Computed values

LaRhIn5 (P4/mmm), (102) surface
functional: DFT-r2SCAN
work function: 3.88 eV